Calculated properties

Formula & Space group & System & Method & Remark & Result \\
\hline
Ti$_2$BiO & Cmmm & - & DFT (r2SCAN) & - & density 6.63 g/cm³; cohesive energy E$_c$ 5.05 eV/atom; D(E$_F$) 0.553 per eV per atom \\
La$_2$Mo$_2$O$_9$ & P1 & - & DFT (r2SCAN) & - & density 5.49 g/cm³; energy above the convex hull of competing phases 18 meV per atom; cohesive energy E$_c$ 6.31 eV/atom \\
MgNi$_2$O$_3$ & Fm$\bar{3}$m & - & DFT (r2SCAN) & - & maximum on-site magnetic moment 1.59 Bohr magnetons; spontaneous magnetization 0.00 T; lowest energy among non-FM spin configurations, referenced to FM -132 meV per magnetic atom \\
LaSbTe & P4/nmm & - & r2SCAN+rVV10 & - & mean atomic volume 31.1 Å³ per atom \\
PrNiGe$_2$ & Cmcm & - & DFT (r2SCAN) & - & density 7.61 g/cm³; energy above the convex hull of competing phases -37 meV per atom; D(E$_F$) 0.43 per eV per atom \\
HfTi4N4 & C2/c & dilute Cu solute & DFT (r2SCAN) & - & E$_{sol}$(Cu) 2.67 eV; dissolution energy of copper at saturation 2.76 eV; change in supercell volume due to one Cu atom 1.8 Å3; ΔH$_{sol}$(saturation) − ΔH$_{sol}$(elemental reference) 0.09 eV \\
NaScS$_2$ & R$\bar{3}$m & - & r2SCAN+rVV10 & - & E$_f$ -2.03 eV/atom \\
Li$_2$Sr$_2$ScGaN$_4$ & P2$_1$ & - & DFT (r2SCAN) & - & E$_f$ -0.98 eV/atom \\
Sc$_3$HfN & R$\bar{3}$m & - & DFT (r2SCAN) & the magnetic order is undecided & maximum on-site magnetic moment 0.49 Bohr magnetons; spin polarization ratio at the Fermi energy (absolute value) 0.00 %; lowest energy among non-FM spin configurations, referenced to FM -6 meV per magnetic atom \\
BaPbTe$_2$ & Fd$\bar{3}$m & - & DFT (r2SCAN) & - & magnetic moment per atom 0.00 Bohr magnetons per atom \\
Ag$_8$PbMg$_{25}$In$_6$Te$_{40}$ & P$\bar{4}$ & - & r2SCAN+rVV10 & - & calculated energy gap 0.12 eV \\
Ca$_4$SnAs$_4$ & P$\bar{4}$2$_1$c & - & DFT (r2SCAN) & - & magnetic moment per atom 0.00 Bohr magnetons per atom \\